First-principles data

| Compound | Space group | Theory | Remark | Formation enthalpy [eV per atom] | lab value |
|---|---|---|---|---|---|
| ordered AlP0.5As0.5 | R-3m | SevenNet-l3i5 (machine-learned potential) | - | -0.3 | - |
| OsIrS4 | P2/m | PET-OMat-S (machine-learned potential) | doubtful: it includes the strain energy of another functional's geometry | -0.1 | - |
| AlB4N5 | R3m | r2SCAN+D4 | doubtful: it includes the strain energy of another functional's geometry | -1.2 | - |
| Bi2Ca2Ba | Cmc21 | PBEsol | - | -0.9 | - |
| ordered Cd0.8Hg0.2Se | I-4m2 | PBEsol+D3(BJ) | - | -0.4 | - |
| chalcopyrite GaAgS2 | I-42d | r²SCAN | - | -0.6 | formation enthalpy -302.8 kJ/mol, or -0.7846 eV/atom (298 K, EMF) |
| Zn3SiS | P3m1 | r²SCAN | - | -0.1 | - |
| BiNbLi2O6 | R3 | LDA | doubtful: it includes the strain energy of another functional's geometry | -2.1 | - |